First-principles data

Task: estimate the r²SCAN result for Ca4 Pd1 Pt3 in P4/mmm.
Answer: average volume of calcium atoms by Bader partitioning 12.7 Å^3, average volume of palladium atoms by Bader partitioning 26.9 Å^3 and average volume of platinum atoms by Bader partitioning 29.9 Å^3

Task: estimate the r²SCAN shifted to the HSE06 gap with spin–orbit coupling result for Fr5 Np1 O6 in C2/m.
Answer: direct absorption onset at α = 1 μm⁻¹ 3.43 eV, computed excess of the optical onset over the energy gap 0.54 eV, direct absorption onset at α = 10 μm⁻¹ 4.58 eV, α<sub>direct</sub> at λ = 589 nm 0.00 per μm and photovoltaic efficiency limit of a 0.5 μm film from direct optical transitions 2.7 %

Q: What does r²SCAN give for Cr1 Fe2 Ni1 in I4/mmm?
A: The Drude plasma energy ħΩ_p is 5.01 eV, the rms electron group velocity at E<sub>F</sub> is 4.56 ×10⁵ m/s, the bulk resistivity × electron mean free path is 9.72 ×10⁻¹⁶ Ω m², the smallest principal plasma frequency is 4.95 eV, the maximum plasma frequency is 5.13 eV and the resistivity × MFP along the best axis is 9.59 ×10⁻¹⁶ Ω m².

Task: estimate the r²SCAN result for Ga1 Nb1 Pt1 in F-43m.
Answer: E(VB) − E(VB−1) 0.00 eV